DFT results

r2SCAN meta-GGA gives an O atom (bonded to 2 In and 1 Ga; 2.86 Å from the defect) at an O vacancy (charge 0; the missing O was bonded to 2 Ga and 1 Zn; nearest metals Zn at 1.5 Å, Ga at 1.5 Å, Ga at 2.6 Å, In at 3.3 Å and In at 3.8 Å) in low-density non-crystalline InGaZnO4 (mass density 5.24 g/cm³) (remark: not checked against measurements; a learned potential made the glass; includes a lasting rearrangement of the glass; with the core hole its sign may differ) a ΔEB(O 1s, initial state) with respect to the pristine-film O average of -0.36 eV and an initial-state oxygen 1s core-electron binding energy minus that of the same atom without the defect of -0.38 eV.